compound & symmetry & system & method & remark & result \\
\hline
kyanite (Al2SiO5) & P-1, #2 & neutral antisite Al on the Si sublattice (site 1 of 2), periodic cell with 32 atoms & r²SCAN+D4 & - & total magnetic moment per cell 1 Bohr magnetons; largest local magnetic moment (spin contribution) 0.289 Bohr magnetons \\
boron nitride & P-6m2, #187 & neutral missing N atom (site 2 of 2), periodic cell with 36 atoms & r2SCAN & - & total magnetic moment per cell 1 Bohr magnetons; largest local magnetic moment (spin contribution) 0.106 Bohr magnetons \\
TiSiC2 & P3m1, #156 & Si-site In (site 3 of 3), 16.7% In-doped & PBE & doubtful & total magnetic moment per cell 0.061 Bohr magnetons; largest local magnetic moment (spin contribution) 0.018 Bohr magnetons \\
Mg5ZnO6 & C2/m, #12 & neutral missing Mg atom (site 2 of 3), periodic cell with 36 atoms & PBEsol+D3(BJ) & - & total magnetic moment per cell 2 Bohr magnetons; largest local magnetic moment (spin contribution) 0.293 Bohr magnetons \\
TiPt3SSe7 & P3m1, #156 & neutral missing Se atom (site 5 of 7), periodic cell with 36 atoms & PBE+D3(BJ) & - & total magnetic moment per cell 2.212 Bohr magnetons; largest local magnetic moment (spin contribution) 0.499 Bohr magnetons \\
copper chromium disulfide & R3m, #160 & neutral antisite Cr on the Cu sublattice, periodic cell with 28 atoms & PBEsol & - & total magnetic moment per cell 23.99 Bohr magnetons; largest local magnetic moment (spin contribution) 3.043 Bohr magnetons \\
In2Al2P3As & Cm, #8 & neutral missing In atom (site 2 of 2), biaxially strained by +0.5% in the (001) plane (ordered-cell indices), supercell of 48 atoms & r2SCAN & doubtful: the moment doesn't fit the electron count, so bands are partly filled on this k-mesh & total magnetic moment per cell 2 Bohr magnetons; largest local magnetic moment (spin contribution) 0.373 Bohr magnetons \\
GeSi5N8 & Pm, #6 & N-site C (site 8 of 8), site fraction 1/24 & RPBE+D3 & - & total magnetic moment per cell 1 Bohr magnetons; largest local magnetic moment (spin contribution) 0.357 Bohr magnetons \\
BST50 & P4mm, #99 & O-site N (site 4 of 4), 8.33% N-doped & r2SCAN & - & total magnetic moment per cell 1.001 Bohr magnetons; largest local magnetic moment (spin contribution) 0.510 Bohr magnetons \\
GaSe & - & Si substituting for Ga in a sheet, 1 in 18 & PBE & doubtful & total magnetic moment per cell 0.427 Bohr magnetons; largest local magnetic moment (spin contribution) 0.020 Bohr magnetons \\
MgZnSe2 & P3m1, #156 & Se-site Br (next to 1 Mg and 3 Zn), -0.8% (0001) epitaxial strain, dopant fraction 1/18 & RPBE & doubtful & total magnetic moment per cell 0.126 Bohr magnetons; largest local magnetic moment (spin contribution) 0.007 Bohr magnetons \\
Mo2SeTe3 & P3m1, #156 & neutral missing Se atom, periodic cell with 24 atoms & rev-vdW-DF2 & - & total magnetic moment per cell 0.023 Bohr magnetons; largest local magnetic moment (spin contribution) 0.006 Bohr magnetons \\
HfZrGe2O8 & I-4, #82 & Ge-site Bi (site 1 of 2), site fraction 1/4 & revPBE & - & total magnetic moment per cell 0.958 Bohr magnetons; largest local magnetic moment (spin contribution) 0.171 Bohr magnetons \\
titanium cobalt antimonide & R3m, #160 & neutral antisite Co on the Sb sublattice, biaxially strained by -2% in the (111) plane (ordered-cell indices), supercell of 24 atoms & r2SCAN & doubtful & total magnetic moment per cell 4 Bohr magnetons \\
BiSbS3 & Cm, #8 & Bi-site Pb (3-fold site), site fraction 1/6 & PBE+D3 & doubtful & total magnetic moment per cell 0.002 Bohr magnetons; largest local magnetic moment (spin contribution) 0.000 Bohr magnetons \\
Ga5PAs4 & Cm, #8 & neutral missing As atom (site 1 of 4), periodic cell with 30 atoms & LDA & doubtful & total magnetic moment per cell 0.001 Bohr magnetons; largest local magnetic moment (spin contribution) 0.000 Bohr magnetons \\
Mg2GeHfO6 & R3, #146 & neutral missing Ge atom, periodic cell with 40 atoms & r²SCAN+rVV10 & - & total magnetic moment per cell 4 Bohr magnetons; largest local magnetic moment (spin contribution) 0.634 Bohr magnetons \\
glaserite-type K3NaSe2O8 & P-3m1, #164 & Se-site Nb, site fraction 1/6 & r2SCAN & - & total magnetic moment per cell 1 Bohr magnetons; largest local magnetic moment (spin contribution) 0.475 Bohr magnetons \\
ScTlMo2O8 & P-3m1 & P substituting for O (1-fold site), 4.17% P & PBEsol & - & total magnetic moment per cell 1 Bohr magnetons; largest local magnetic moment (spin contribution) 0.285 Bohr magnetons \\
W3MoSe8 & Imm2, #44 & W-site In (site 2 of 2), site fraction 1/6 & rVV10 & doubtful & total magnetic moment per cell 0.373 Bohr magnetons; largest local magnetic moment (spin contribution) 0.060 Bohr magnetons \\
Zn2SSe & R3m, #160 & Zn-site In (next to 3 S and 1 Se), site fraction 1/14 & r2SCAN & doubtful & total magnetic moment per cell 0.926 Bohr magnetons \\
Ge2SiN4 & Cc, #9 & neutral missing Ge atom (site 1 of 2), periodic cell with 28 atoms & PBE & - & total magnetic moment per cell 4 Bohr magnetons; largest local magnetic moment (spin contribution) 0.719 Bohr magnetons \\
Si4N4SO & Cm, #8 & neutral missing N atom (site 1 of 2), periodic cell with 30 atoms & PBE & doubtful & total magnetic moment per cell 0.999 Bohr magnetons \\
W2S3Se & P3m1, #156 & W-site Bi (next to 6 S), site fraction 1/8 & r²SCAN+rVV10 & doubtful & total magnetic moment per cell 0.166 Bohr magnetons; largest local magnetic moment (spin contribution) 0.042 Bohr magnetons \\
InAlN2 & P3m1, #156 & N-site C (next to 4 Al), 25% C-doped & PBEsol0 & doubtful & total magnetic moment per cell 0.277 Bohr magnetons; largest local magnetic moment (spin contribution) 0.099 Bohr magnetons \\
hafnium(IV) nitride & I41/amd, #141 & Hf-site Bi (4-fold site), site fraction 1/12 & PBEsol & doubtful & total magnetic moment per cell 0.102 Bohr magnetons; largest local magnetic moment (spin contribution) 0.011 Bohr magnetons \\
KNaH2S2 & Pm, #6 & neutral missing H atom (site 2 of 2), periodic cell with 36 atoms & r2SCAN & - & total magnetic moment per cell 1 Bohr magnetons; largest local magnetic moment (spin contribution) 0.661 Bohr magnetons \\
BiSbN2F2 & C2/c, #15 & neutral missing Sb atom, periodic cell with 24 atoms & PBE+D3 & doubtful & total magnetic moment per cell 0.083 Bohr magnetons; largest local magnetic moment (spin contribution) 0.011 Bohr magnetons \\
manganese thiochromite & I41/amd, #141 & Mn-site Bi, site fraction 1/4 & LDA & doubtful: the moment doesn't fit the electron count, so bands are partly filled on this k-mesh & total magnetic moment per cell 9.641 Bohr magnetons; largest local magnetic moment (spin contribution) 4.021 Bohr magnetons \\
STO & P4/mmm, #123 & neutral missing Sr atom, (001)-oriented, in-plane biaxial strain of +1.5%, supercell size 30 atoms & LDA & doubtful & total magnetic moment per cell 0.257 Bohr magnetons; largest local magnetic moment (spin contribution) 0.023 Bohr magnetons \\
Li2TaNbO6 & R3, #146 & Li-site Zn (site 1 of 2), site fraction 1/8 & SCAN & doubtful & total magnetic moment per cell 0.259 Bohr magnetons; largest local magnetic moment (spin contribution) 0.066 Bohr magnetons \\
t-hafnia & - & O-site N, site fraction 1/16 & PBE & - & total magnetic moment per cell 1 Bohr magnetons; largest local magnetic moment (spin contribution) 0.691 Bohr magnetons \\